Relaxed structures from a DFT study of the gas-phase ligand exchange MoO(CH3)3Cl + Al(CH3)3 → MoO(CH3)4 + Al(CH3)2Cl

They can include metastable forms and fragments. Learned potentials proposed many of the starting structures.

A free molecule (4 C, 12 H, 1 Mo and 1 O atoms, singlet), relaxed in ωB97X-D3(BJ):
18
pbc="F F F"
Mo -0.429 0.383 0.339
C -0.867 -0.54 -1.579
H -1.266 0.221 -2.265
H -1.601 -1.35 -1.487
H 0.059 -0.951 -2.011
C 1.108 0.304 1.777
H 0.773 -0.044 2.765
H 2.013 -0.245 1.479
H 1.352 1.386 1.868
C -0.222 -1.759 0.631
H 0.677 -2.12 0.109
H -0.111 -1.966 1.706
H -1.092 -2.313 0.255
C 0.278 1.841 -1.005
H 1.064 1.513 -1.7
H 0.709 2.575 -0.288
H -0.52 2.352 -1.562
O -1.925 0.715 0.965

The products' complex (1 Al, 6 C, 1 Cl, 18 H, 1 Mo and 1 O atoms, singlet), relaxed in ωB97X-D3(BJ):
28
pbc="F F F"
Mo -0.421 -0.36 0.686
C -0.528 -2.52 0.742
H -1.12 -2.879 1.595
H 0.481 -2.949 0.801
H -1.001 -2.859 -0.192
C -0.805 1.106 2.162
H 0.004 1.855 2.133
H -0.939 0.74 3.189
H -1.725 1.605 1.812
C -2.395 -0.813 0.076
H -2.387 -1.028 -1.005
H -2.897 -1.626 0.616
H -2.943 0.135 0.216
Cl -1.05 1.866 -0.888
O 0.882 -0.208 -0.443
Al 0.903 1.135 -1.762
C 2.333 2.392 -1.352
H 3.327 1.962 -1.561
H 2.318 2.692 -0.29
H 2.246 3.314 -1.952
C 0.586 0.307 -3.496
H 0.356 1.06 -4.269
H -0.265 -0.395 -3.462
H 1.467 -0.258 -3.847
C 0.735 -0.995 2.401
H 1.473 -1.75 2.101
H 1.269 -0.117 2.794
H 0.097 -1.412 3.194

The products' complex (1 Al, 6 C, 1 Cl, 18 H, 1 Mo and 1 O atoms, singlet), relaxed in ωB97X-V:
28
pbc="F F F"
Mo -0.431 -0.361 0.684
C -0.536 -2.521 0.752
H -1.121 -2.878 1.614
H 0.474 -2.951 0.803
H -1.019 -2.868 -0.175
C -0.81 1.107 2.162
H -0.006 1.862 2.131
H -0.936 0.739 3.19
H -1.736 1.603 1.818
C -2.411 -0.822 0.093
H -2.417 -1.045 -0.988
H -2.909 -1.633 0.644
H -2.961 0.127 0.233
Cl -1.06 1.85 -0.889
O 0.865 -0.218 -0.456
Al 0.907 1.131 -1.77
C 2.338 2.386 -1.343
H 3.333 1.954 -1.549
H 2.322 2.684 -0.28
H 2.259 3.312 -1.941
C 0.604 0.32 -3.518
H 0.385 1.081 -4.288
H -0.248 -0.382 -3.505
H 1.489 -0.243 -3.865
C 0.744 -0.987 2.39
H 1.484 -1.739 2.085
H 1.278 -0.104 2.775
H 0.118 -1.405 3.193

The reactants' complex (1 Al, 6 C, 1 Cl, 18 H, 1 Mo and 1 O atoms, singlet), relaxed in ωB97X-D3(BJ):
28
pbc="F F F"
Mo -1.518 -0.498 0.839
C -0.622 -2.398 0.906
H -0.368 -2.405 1.985
H -1.311 -3.22 0.67
H 0.295 -2.478 0.311
C -1.818 -1.39 -1.11
H -1.907 -0.691 -1.949
H -1.118 -2.187 -1.382
H -2.813 -1.848 -0.933
C -2.331 1.002 -0.383
H -3.302 0.734 -0.821
H -2.461 1.776 0.4
H -1.646 1.372 -1.156
Cl -3.156 -0.752 2.35
O -0.09 0.332 1.135
Al 1.579 0.886 0.12
C 1.268 2.831 0.15
H 1.24 3.236 1.176
H 2.069 3.373 -0.385
H 0.319 3.114 -0.341
C 2.912 0.08 1.324
H 2.775 -1.012 1.424
H 2.878 0.51 2.34
H 3.939 0.231 0.946
C 1.319 -0.014 -1.621
H 0.433 0.337 -2.179
H 2.192 0.192 -2.268
H 1.247 -1.114 -1.546
